Computed values

At the optB86b-vdW level, CoAgCu2 in P2/m shows a D(E) averaged from about 0.2 eV below to about 0.2 eV above EF of 0.842 states/eV per atom, an average electron speed at the Fermi level of 3.071 10⁵ m/s, a spin polarization ratio near the Fermi energy of -61.81 % and a highest spin magnetic moment among all atomic sites of 1.447 μ_B.
According to DFT-LDA, ZrTi2C3 in Immm, orthorhombic (under +2.4% shear between [100] and [001]) has a D(E) averaged from about 0.2 eV below to about 0.2 eV above EF of 0.155 states/eV per atom.
At the DFT (PBEsol) level, Au4Zn4Ge in I4/mmm shows a D(E) averaged from about 0.2 eV below to about 0.2 eV above EF of 0.280 states/eV per atom, a Hill shear modulus of 8.09 GPa, a polycrystalline Young's modulus (Hill) of 23.76 GPa, an elastic stiffness coefficient c11 of 135.3 GPa, an elastic stiffness coefficient c12 of 129.5 GPa and an elastic stiffness coefficient c13 of 112.2 GPa.
According to HSE06 hybrid DFT, CoNi3GeSi3 in R3 (+1.5% biaxial strain in the (0001) plane) has a D(E) averaged from about 0.2 eV below to about 0.2 eV above EF of 0.187 states/eV per atom, a total energy per atom referenced to zero strain of 4.938 meV per atom and a mean in-plane normal stress in the tension-positive convention of 4.668 GPa.